| crystal | symmetry | case | method | remark | result |
|---|---|---|---|---|---|
| an O vacancy near the interface of SiO2 on the polar faces of Al0.25Ga0.75N | - | 5.9 Å into the amorphous SiO2 from interface 1, the metal face, (0001), of Al0.25Ga0.75N against SiO2, total charge 0, reaction: among the atoms of Si-Si + H2, a step that breaks H-H and forms Si-H and Si-H | r2SCAN | one path at one site in one model; a more direct path may be much lower; may include a change elsewhere in the stack; the reactants have a lower arrangement; only H's modes are counted; not checked against measurements | zero-point correction to the forward barrier (with hydrogen) 0.001 eV; zero-point correction to the forward barrier (with deuterium) 0.001 eV; zero-point correction to the reverse barrier (with hydrogen) -0.104 eV; zero-point correction to the reverse barrier (with deuterium) -0.074 eV; zero-point correction to the reaction energy (with hydrogen) 0.106 eV; zero-point correction to the reaction energy (with deuterium) 0.075 eV |
| bare Ta(110) substrate | - | ordered monolayer of the sulfonic acid C12H26O3S (R-SO3H → RSO3* + ½ H2, R = dodecyl), areal density 4.35 nm⁻², 1-molecule supercell | rev-vdW-DF2 | this kind of calculation missed its lab check; such changes were mostly too negative; its size may be too small, as electrons can leak through the layer | change in work function on coating -3.47 eV |
| an O vacancy with 2 N in place of 2 O beside it near the interface of amorphous HfO2 on amorphous In2O3 | - | 5.4 Å into the amorphous HfO2 from interface 1 | HISS | one site in one model; a metastable level in HSE06; involves a charge at which two N have bonded as N2 or its anion; the defect moves or rebonds away from this site; includes a wider rearrangement of the stack; an unsure charge correction; the same calculation in HSE06 missed its lab check | transition level above valence band of amorphous In2O3 (+6/+5) 2.85 eV; transition level above valence band of amorphous In2O3 (+5/+4) 2.44 eV |
| single W adatom on clean AlN(10-10) | - | - | transition-state theory on rev-vdW-DF2 with r²SCAN+rVV10's prefactor | the same calculation in r2SCAN+rVV10 missed its lab check on barriers; assumes that the spin changes freely along the path | rate per path of hopping in the second easiest direction (25 °C) 1.3e-29 s⁻¹; rate per path of hopping in the second easiest direction (100 °C) 4e-21 s⁻¹; rate per path of hopping in the second easiest direction (250 °C) 1.9e-11 s⁻¹; rate per path of hopping in the second easiest direction (400 °C) 4.4e-06 s⁻¹ |
| (N_O + F) near the a-SiO2/a-InGaZnO4 interface (model 2) | - | 3.5 Å deep in a-InGaZnO4, measured from interface 1 | r2SCAN | one site in one model; a metastable level in HSE06; the glass itself may hold the carrier; includes a wider rearrangement of the stack; an unsure charge correction; the same calculation in HSE06 missed its lab check | transition level above valence band of amorphous InGaZnO4 (+6/+5) 0.92 eV |
| clean InP(110) surface | - | surface P atom (bonded to 3 In, and to In of the adsorbate; 0.1 Å below the adsorbate-free surface's top heavy atom; one of 2 alike) beside the adsorbed product of the step InMe3 → InMe2* + Me*, coverage 0.68 × 10¹⁴ cm⁻² | r²SCAN+rVV10 | the product may have lower forms | shortest bond length P-In 2.50 Å; longest bond length P-In 2.68 Å; bond length P-In (to the adsorbate) 2.67 Å |
| CH2 on the Si-terminated PtSi(011) surface (axes b < a < c) with a precoverage of 15.8 Si per nm² | - | slab area 1.58 × 10⁻¹⁴ cm² per cell | rev-vdW-DF2 | this method missed its lab check on clean surfaces; an adsorbed state may be short-lived; the search may have missed a lower arrangement of the layer | change in adsorption energy from the clean surface (positive if weaker) -0.64 eV |
| iridium | No. 225 | Mn_Ir-N_i pair, 108 atoms in the defect-free supercell | r2SCAN | not checked against measurements; the functionals find different magnetic states; only an order of magnitude, with no vibrational entropy | log10 of the equilibrium pairing constant (the pairs' concentration over the product of the lone atoms', all per host atom, in dilute solution at 100 °C) 8.1; log10 of the equilibrium pairing constant (the pairs' concentration over the product of the lone atoms', all per host atom, in dilute solution at 400 °C) 4.8 |
| Ta4N3 | No. 139 | beryllium replacing nitrogen, ordered-vacancy NaCl-type structure, most stable of the symmetry-inequivalent sites | RPBE on r²SCAN geometries | not checked against measurements | solution energy (against bulk Be and N2) 3.01 eV |
| clean In0.5Ga0.5As(110) surface | - | Cl atom (bonded to Cl) of intact adsorbed Cl2, coverage 0.69 × 10¹⁴ cm⁻² | PBEsol ΔSCF on r²SCAN+rVV10 geometries | its lab check passed, but had no case like this; the alloy is an ordered stand-in; at best metastable, as a reacted form is lower; less sure, as electrons probably drifted into a level that the hole pulls down | core-level Cl 2p3/2 binding energy (from the vacuum level of the adsorbate-free surface, calibrated to one measured line) 201.42 eV |
| O vacancy with added F near the interface of SiO2 on the polar faces of 4H-SiC | - | 5.0 Å into a-SiO2 from interface 1 (a-SiO2 on Si-face (0001) 4H-SiC) | HSE06 | one site in one model; not checked against measurements | binding energy (positive if bound) relative to interstitial F 3.2 Å into the amorphous SiO2 (Fermi level at the VBM of 4H-SiC) 6.27 eV; binding energy (positive if bound) relative to interstitial F 3.2 Å into the amorphous SiO2 (Fermi level at mid-gap of 4H-SiC) 3.30 eV; binding energy (positive if bound) relative to interstitial F 3.2 Å into the amorphous SiO2 (Fermi level at the CBM of 4H-SiC) 0.97 eV |
| gas-phase reaction Cr(CO)5(NCMe) → Cr(CO)5 + MeCN | - | NCMe: acetonitrile | a collision-limit estimate on ωB97M-V//PBE0-D3(BJ) | not checked against measurements | log10 of an upper bound on the high-pressure rate constant in s⁻¹ (200 °C) 5.0; log10 of an upper bound on the high-pressure rate constant in s⁻¹ (300 °C) 7.3; log10 of an upper bound on the high-pressure rate constant in s⁻¹ (400 °C) 8.8 |
| hydroxylated monoclinic ZrO2(-111) surface (4.5 bridging OH/nm²) | - | surface Zr atom (bonded to 7 O, and to O of the adsorbate; 1.7 Å below the adsorbate-free surface's top heavy atom) beside adsorbed atomic O, coverage 0.75 × 10¹⁴ cm⁻² | r²SCAN on r²SCAN+rVV10 geometries | a bond of the surface opens | Bader charge of Zr (ground state) 2.63 e; Bader charge of Zr (with the core hole, counting its charge) 2.67 e |
| TiSi2 | Fddd | randomly placed Sn atoms on Si sites, 2.9 per 100 lattice sites, or 4% of the Si sites, atoms at rest, averaged over directions | PBEsol + Kubo-Greenwood | the extrapolation to zero broadening is over 20% unsure; may be somewhat high, as the method gives the perfect crystal a resistivity too | residual resistivity 7.3 μΩ cm; residual resistivity per defect concentration 2.6 μΩ cm per % of sites |
| beta-Ga2O3 | C2/m | Ca on Ga's site next to interstitial Li, in its lowest form at each charge | HSE06 | not checked against measurements | relaxation volume (charge 0) 18.4 Å³; slope of the formation energy with tensile biaxial strain in the (001) plane (charge 0) -387 meV/%; slope of the formation energy with tensile strain under uniaxial stress along [100] (charge 0) -154 meV/% |
| rocksalt MgO with 4 Mg replaced by Be in a supercell of 16 formula units | - | one quasi-random cell, (001) film clamped to the lattice of TiN, space group P1, pseudocubic axes a ≤ b | LDA | not checked against measurements; the film keeps a shear from its dopants' order; includes local shifts around the defects | ionic polarization from formal charges 51.0 μC/cm² |
| Ga3AlP4 | P-43m | Ge on P's site, an ordered alloy | DD-RSH-CAM | this method missed its lab check on levels | zero phonon line (electron capture at charge 0) 1.81 eV; relaxation energy (electron capture at charge 0) 0.32 eV; mean phonon energy (electron capture at charge 0) 37 meV; lower bound on the Huang Rhys factor (electron capture at charge 0) 8.6; classical barrier to nonradiative capture (electron capture at charge 0) 1.70 eV; emission peak if radiative (electron capture at charge 0) 1.48 eV |
| In-Ga-Zn oxide (amorphous, 1:2:1 metal atomic ratio) | - | O atom (bonded to 1 In, 1 Ga and 1 Zn; 3.09 Å from the defect) at interstitial H (charge -1; as H on metal; nearest metals In at 1.7 Å, Ga at 2.5 Å, Ga at 3.1 Å, Ga at 3.1 Å and In at 3.2 Å) | HSE06 on r²SCAN geometries | such values missed their lab check; a learned potential made the glass; usually not the lowest form at this charge | quadrupole coupling C_Q of ¹⁷O -4.55 MHz |
| Ga-Zn-O in the amorphous phase (Ga:Zn at. ratio 5:1) | - | O atom (bonded to 3 Ga at 1.85 to 1.89 Å) (the 2nd highest in coupling of 4 such), defect-free quenched configuration #8 | LAK on r²SCAN geometries | such values missed their lab check; a learned potential made the glass | quadrupole coupling C_Q of ¹⁷O 5.35 MHz |
| the aqueous cleavage of the Si-N bond of Si(NH2)F2-NHSiH3 (a cluster model of silicon nitride) by H3PO4 with H3O⁺ | - | 3 further explicit waters, etchant at 1 mol/L, its parts already together, associative path | ωB97M-V/SMD//B3LYP-D4 | this method missed its lab check | electronic energy of the fourth transition state relative to the separated reactants (H transfer) -171.2 kJ/mol; electronic energy of the fourth intermediate relative to the separated reactants (adduct) -171.1 kJ/mol; electronic energy of the fifth transition state relative to the separated reactants (Si-N breaks) -107.7 kJ/mol; electronic energy of the product complex relative to the separated reactants -171.7 kJ/mol |
| β-ZrF4(100) with one added ZrF4 unit | - | ligand transfer F* + TiCl4 → Cl* + TiFCl3, which hands Cl to the added Zr atom (originally bonded to 6 F), periodic surface cell, 1.54 nm² in area | RPBE//r²SCAN+rVV10 | r2SCAN+rVV10 missed its lab check on barriers; a higher saddle may lie on the way; a lower path may exist; the saddle may be that of another motion | activation barrier (from the start of the path) 0.25 eV; transition-state energy (relative to the separated reactants) 1.07 eV; reverse barrier (from the adsorbed products) 0.60 eV |
| rocksalt-structured GaN with 25% of its cation sites taken by Mg and 8.33% by W | - | 0 GPa, Ga32Mg12W4N48 quasirandom supercell, single configuration | PBEsol | not checked against measurements | lattice constant a 4.274 Å |
| gaseous CdCl | - | name: cadmium monochloride | G0W0@ωB97X-D3(BJ)//ωB97X-D3(BJ) | not checked against measurements | binding energy of occupied level 7 (counted from the highest, with levels of like energy grouped) 23.7 eV |
| amorphous In-Ga oxide (In:Ga = 1:5) | - | Ga atom (neighbours O at 1.85, 1.85, 1.87, 2.02 and 2.35 Å; nearest metal Ga at 2.76 Å; 4.1 Å from the defect) at an O vacancy with one H 2.1 Å away (charge 0; as H on metal; the missing O was bonded to 3 Ga; the metals nearest to the vacant site are Ga at 1.7 Å, Ga at 2.2 Å, Ga at 2.4 Å, Ga at 3.2 Å and Ga at 3.4 Å) | r2SCAN | a learned potential made the glass; this form is never the stable one in HSE06 | net s spin on the atom (in its PAW sphere) 0.003 electrons; net p spin on the atom (in its PAW sphere) 0.002 electrons; net d spin on the atom (in its PAW sphere) 0.000 electrons |
| diamond (carbon) | - | carbon self-interstitial complexed with substitutional germanium, charge -1, spin 1/2, about Cs symmetry, nucleus: C with 4 C at 1.50 to 1.56 Å, 2.17 Å from the atom with the most spin, mean of 2 alike | HSE06 | - | isotropic ¹³C hyperfine coupling a 43.7 MHz; axial ¹³C hyperfine coupling b (A∥ = a + 2b) 3.71 MHz; net spin on the atom (in its Voronoi cell) 0.033 electrons; net s spin on the atom (in its PAW sphere) 0.006 electrons; net p spin on the atom (in its PAW sphere) 0.015 electrons |
| In-Ga-Zn oxide (amorphous, 2:1:3 metal atomic ratio) | - | Zn atom (bonded to 4 O and 1 H; to 4 O without the defect; 1.86 Å from the defect) at interstitial H (charge -1; as H on metal; nearest metals Zn at 1.7 Å, Zn at 1.9 Å, Zn at 2.5 Å, Zn at 2.8 Å and Zn at 3.1 Å) | r2SCAN | such values missed their lab check; a learned potential made the glass; usually not the lowest form at this charge; includes a lasting rearrangement of the glass | quadrupole coupling C_Q of ⁶⁷Zn 17.6 MHz; field-gradient asymmetry η 0.68 |
| β-trisilicon tetranitride | - | nitrogen-site vacancy complexed with oxygen replacing nitrogen, N sites with 3 Si ligands, mean bond length 1.73 Å, and 3 Si ligands, mean bond length 1.74 Å, net spin moment 1 μB when the charge is +1 and 0 μB when it is 0 | r2SCAN | one charge is never the lowest (negative U); such energies were too low in their lab check | vertical emission energy if radiative (electron capture at charge +1) 2.73 eV; vertical photoionization energy (electron release from charge 0) 4.74 eV; vertical emission energy if radiative (hole capture at charge 0) 0.25 eV; vertical photoionization energy (hole release from charge +1) 2.25 eV |
| a-In2O3 | - | O atom (bonded to 4 In; 3.57 Å from the defect) at interstitial H (charge -1; as a hydroxyl; nearest metals In at 2.5 Å, In at 2.6 Å, In at 2.8 Å, In at 2.9 Å and In at 3.0 Å) | HSE06 on r²SCAN geometries | such values missed their lab check; a learned potential made the glass; it may ionize in a larger cell; metals trap two of the electrons, and in HSE06 such forms are almost never as stable as charge +1; includes a lasting rearrangement of the glass | quadrupole coupling C_Q of ¹⁷O 1.18 MHz |
| the reaction Mo(CH2CHCH2)Cp(CO)2* + O* → Mo(CH2CCH2)Cp(CO)2* + OH* on Mo(111) | - | - | r²SCAN+rVV10//rev-vdW-DF2 | this method puts whole depositions too far uphill | reaction energy (each species adsorbed separately) 0.15 eV |
| lithium fluoride | No. 225 | (111)-oriented surface, slab thickness 16.1 Å, 1×1 cell, relaxed, interplanar spacing at the cleavage plane 1.15 Å, terminations Li and F, F side, outermost F site | r2SCAN | a lower structure may be missing; may depend on the slab's thickness | outward displacement from the bulk site -0.13 Å; lateral displacement from the bulk site 0.00 Å; Bader charge -0.54 e; shortest F-Li distance 1.884 Å; atomic magnetic moment 0.38 μB |
| quartz (silicon(IV) oxide) | No. 154 | zirconium replacing silicon complexed with zirconium replacing silicon, charge +1, spin 1/2, about C1 symmetry, nucleus: Zr with 4 O at 1.91 to 2.10 Å, part of the defect, 2.1 Å from the atom with the most spin | r²SCAN on HSE06 geometries | - | net spin on the atom (in its Voronoi cell) -0.007 electrons |
| gaseous CHF2Cl | - | name: chlorodifluoromethane | binary-encounter-Bethe (BEB) theory on G0W0 levels//ωB97X-D3(BJ) | not checked against measurements | electron-impact ionization rate coefficient (Maxwellian electrons, kT = 2 eV) 5.4e-17 m³/s; electron-impact ionization rate coefficient (Maxwellian electrons, kT = 3 eV) 6.5e-16 m³/s; electron-impact ionization rate coefficient (Maxwellian electrons, kT = 5 eV) 5.8e-15 m³/s; electron-impact ionization rate coefficient (Maxwellian electrons, kT = 10 eV) 3.8e-14 m³/s |